Ag interstitial near the amorphous Al2O3/amorphous InGa3Zn2O8 interface, located 1.5 Å inside the amorphous InGa3Zn2O8 layer from interface 2, coordinated by 4 O at charge +3 and by 3 O + 1 Zn at charge +1 by HSE (remark: one site in one model; the defect moves or rebonds away from this site) => net spin moment of the cell at charge +2 1 μ_B, minimum bond length at the Ag atom (Ag–O bond), charge state +2 2.056 Å, IAO partial charge on Ag (charge state +2) 1.12 e, highest Hirshfeld atomic spin density, on Ag, q = +2 0.45 μ_B
alpha-quartz GeO2 in P3121, B on Ge's site, charge -1, C2 symmetry, local vibrational mode: the highest of 4, in a phonon gap by HSE06 at r²SCAN's lattice (remark: its lab check passed, but had no case like this) => harmonic vibrational wavenumber 818 cm-1
amorphous In-Ga-Zn oxide (In:Ga:Zn = 10:1:1), O atom (bonded to 2 In and 1 Zn; to 3 In and 1 Zn without the defect; 3.02 Å from the defect) at interstitial H (charge -1; as a hydroxyl; nearest metals In at 2.6 Å, In at 2.6 Å, In at 2.7 Å, In at 2.8 Å and In at 3.1 Å) by HSE06 on r²SCAN geometries (remark: such values missed their lab check; a learned potential made the glass; it may ionize in a larger cell; metals trap two of the electrons, and in HSE06 such forms are almost never as stable as charge +1) => nuclear quadrupole coupling constant C_Q of ¹⁷O 5.59 MHz
α-cristobalite SiO2(101) with 2.4 OSiMe3 and 2.4 OH per nm², surface Si atom (bonded to O and 2 C, and to C of the adsorbate; 1.4 Å below the adsorbate-free surface's top heavy atom) beside reacted CH2 (turned into C2H5 (with CH3 from the slab, on Si)), coverage 0.61 per nm² by r²SCAN on r²SCAN+rVV10 geometries (remark: one of several forms of this termination; other products may be lower) => Q_Bader of Si (ground state) 2.89 e, Si Bader charge (core-hole state, incl. hole charge) 2.11 e